{"compound": "Zr2BP", "space_group": "P6_3/mmc", "method": "GGA-PBEsol", "density [g cm⁻³]": 5.71, "energy above the lowest-energy combination of other phases [meV/atom]": 252, "total DOS at the Fermi energy [per eV per atom]": 0.25}
{"compound": "BaSrTh2V4O12", "space_group": "Pm", "method": "r2SCAN meta-GGA", "density [g cm⁻³]": 7.39, "energy above the lowest-energy combination of other phases [meV/atom]": 29, "cohesive energy [eV/atom]": 6.63}
{"compound": "Pt12FeO16", "space_group": "Fm-3", "method": "r²SCAN+U", "density [g cm⁻³]": 12.30, "energy above the lowest-energy combination of other phases [meV/atom]": 6, "total DOS at the Fermi energy [per eV per atom]": 0.17}
{"compound": "Mn5Si3-type Y5Si3", "method": "r²SCAN+rVV10", "density [g cm⁻³]": 4.47, "energy above the lowest-energy combination of other phases [meV/atom]": -53, "cohesive energy [eV/atom]": 5.32, "total DOS at the Fermi energy [per eV per atom]": 0.51, "measured": "density 4.514 g/cm³ (X-ray)"}
{"compound": "AgGdO3", "space_group": "Pbcm", "method": "r2SCAN meta-GGA", "density [g cm⁻³]": 7.64, "energy above the lowest-energy combination of other phases [meV/atom]": 16, "cohesive energy [eV/atom]": 5.03}
{"compound": "Rh2CuAgO4", "space_group": "R-3m", "method": "r2SCAN meta-GGA", "density [g cm⁻³]": 7.49, "energy above the lowest-energy combination of other phases [meV/atom]": 3, "cohesive energy [eV/atom]": 4.39}
{"compound": "Ti3N5", "space_group": "P4/nmm", "method": "r2SCAN meta-GGA", "density [g cm⁻³]": 4.21, "energy above the lowest-energy combination of other phases [meV/atom]": 130, "cohesive energy [eV/atom]": 6.11, "total DOS at the Fermi energy [per eV per atom]": 0.49}
{"compound": "Al2Mn5CrSi10", "space_group": "P2", "method": "r2SCAN meta-GGA", "density [g cm⁻³]": 5.21, "energy above the lowest-energy combination of other phases [meV/atom]": 68, "cohesive energy [eV/atom]": 4.28, "total DOS at the Fermi energy [per eV per atom]": 0.12}
{"compound": "SnTi3Cu4Na8O16", "space_group": "P-1", "method": "r²SCAN+U", "density [g cm⁻³]": 4.59, "energy above the lowest-energy combination of other phases [meV/atom]": 36}
{"compound": "beta-antimony trioxide", "method": "r²SCAN+rVV10", "density [g cm⁻³]": 5.94, "energy above the lowest-energy combination of other phases [meV/atom]": -35, "cohesive energy [eV/atom]": 4.28, "measured": "density 5780 kg/m³ (valentinite, 293 K); Sb2O3 (phase not stated): cohesive energy 4.0547 eV per atom (0 K)"}
{"compound": "In3S4", "space_group": "C2/m", "method": "r2SCAN meta-GGA", "density [g cm⁻³]": 4.92, "energy above the lowest-energy combination of other phases [meV/atom]": 48, "cohesive energy [eV/atom]": 3.42, "total DOS at the Fermi energy [per eV per atom]": 0.17}
{"compound": "MgB2C", "space_group": "Amm2", "method": "r2SCAN meta-GGA", "density [g cm⁻³]": 2.53, "energy above the lowest-energy combination of other phases [meV/atom]": 138, "cohesive energy [eV/atom]": 5.50, "total DOS at the Fermi energy [per eV per atom]": 0.14}
{"compound": "Bi4Y2Nd4Sr2O6Te", "space_group": "I4mm", "method": "r2SCAN meta-GGA", "density [g cm⁻³]": 7.14, "energy above the lowest-energy combination of other phases [meV/atom]": 48, "total DOS at the Fermi energy [per eV per atom]": 0.15}
{"compound": "Ni2Ba3", "space_group": "P-6m2", "method": "r2SCAN meta-GGA", "density [g cm⁻³]": 4.56, "cohesive energy [eV/atom]": 3.05, "total DOS at the Fermi energy [per eV per atom]": 0.63}
{"compound": "BaS8", "space_group": "C2", "method": "r2SCAN meta-GGA", "density [g cm⁻³]": 2.24, "cohesive energy [eV/atom]": 3.33}
{"compound": "NiPtS2", "space_group": "Pmmm", "method": "r2SCAN meta-GGA", "density [g cm⁻³]": 7.71, "energy above the lowest-energy combination of other phases [meV/atom]": 25, "cohesive energy [eV/atom]": 4.55}
{"compound": "In2GaTe4", "space_group": "R-3m", "method": "optB86b-vdW", "density [g cm⁻³]": 6.50, "energy above the lowest-energy combination of other phases [meV/atom]": 35, "total DOS at the Fermi energy [per eV per atom]": 0.21}
{"compound": "In3SeS3", "space_group": "R3m", "method": "GGA-PBEsol", "density [g cm⁻³]": 5.40, "energy above the lowest-energy combination of other phases [meV/atom]": 25, "total DOS at the Fermi energy [per eV per atom]": 0.14}
{"compound": "Th4C3", "space_group": "Pm-3m", "system": "treated as non-magnetic", "method": "r2SCAN meta-GGA", "density [g cm⁻³]": 10.60, "cohesive energy [eV/atom]": 6.96, "total DOS at the Fermi energy [per eV per atom]": 0.613}
{"compound": "Ba2C3", "space_group": "C2/m", "method": "r²SCAN+rVV10", "density [g cm⁻³]": 5.08, "cohesive energy [eV/atom]": 5.67}
{"compound": "Al4CuSc", "space_group": "P4/mmm", "method": "r2SCAN meta-GGA", "density [g cm⁻³]": 3.82, "energy above the lowest-energy combination of other phases [meV/atom]": 16, "cohesive energy [eV/atom]": 4.11, "total DOS at the Fermi energy [per eV per atom]": 0.24}
{"compound": "Sn2HgCu5Te4Se4", "space_group": "P-42m", "method": "r2SCAN meta-GGA", "density [g cm⁻³]": 6.29, "energy above the lowest-energy combination of other phases [meV/atom]": 26, "cohesive energy [eV/atom]": 3.09, "total DOS at the Fermi energy [per eV per atom]": 0.30}
{"compound": "Tm5S7", "space_group": "C2/m", "method": "r²SCAN+rVV10", "density [g cm⁻³]": 6.90, "energy above the lowest-energy combination of other phases [meV/atom]": -7, "total DOS at the Fermi energy [per eV per atom]": 0.11}
{"compound": "cobalt digermanide", "space_group": "Fm-3m", "method": "GGA-PBEsol", "density [g cm⁻³]": 7.77, "energy above the lowest-energy combination of other phases [meV/atom]": 27, "total DOS at the Fermi energy [per eV per atom]": 0.42, "measured": "CoGe2 (face-centered orthorhombic): density 7.5 g/cm³"}
{"compound": "BSeCl", "space_group": "P6_3mc", "method": "r²SCAN+rVV10", "density [g cm⁻³]": 3.67, "energy above the lowest-energy combination of other phases [meV/atom]": 9, "cohesive energy [eV/atom]": 4.06}
{"compound": "Mn2Pa", "space_group": "Fd-3m", "method": "r2SCAN meta-GGA", "density [g cm⁻³]": 11.47, "energy above the lowest-energy combination of other phases [meV/atom]": -22, "cohesive energy [eV/atom]": 4.30, "total DOS at the Fermi energy [per eV per atom]": 0.75}
{"compound": "WThN3", "space_group": "Pm-3m", "method": "r2SCAN meta-GGA", "density [g cm⁻³]": 12.13, "energy above the lowest-energy combination of other phases [meV/atom]": 103, "cohesive energy [eV/atom]": 6.87, "total DOS at the Fermi energy [per eV per atom]": 0.22}
{"compound": "ruthenium diarsenide", "space_group": "Cmce", "method": "rev-vdW-DF2", "density [g cm⁻³]": 8.31, "total DOS at the Fermi energy [per eV per atom]": 0.223, "measured": "RuAs2 (anduoite (marcasite type), Pnnm): density 8.25 g/cm³"}
{"compound": "V2Ti5O13", "space_group": "P-1", "method": "r²SCAN+U", "density [g cm⁻³]": 4.35, "energy above the lowest-energy combination of other phases [meV/atom]": 11}
{"compound": "MoNbC2", "space_group": "P6_3/mmc", "method": "r2SCAN meta-GGA", "density [g cm⁻³]": 8.23, "energy above the lowest-energy combination of other phases [meV/atom]": 113, "cohesive energy [eV/atom]": 7.11, "total DOS at the Fermi energy [per eV per atom]": 0.54}
{"compound": "MnCoNiAg3O6", "space_group": "C2", "method": "r²SCAN+U", "density [g cm⁻³]": 7.15, "energy above the lowest-energy combination of other phases [meV/atom]": -6}
{"compound": "Pb2LiTeO6", "space_group": "R-3", "method": "r2SCAN meta-GGA", "density [g cm⁻³]": 8.37, "energy above the lowest-energy combination of other phases [meV/atom]": 91, "cohesive energy [eV/atom]": 3.94, "total DOS at the Fermi energy [per eV per atom]": 0.53}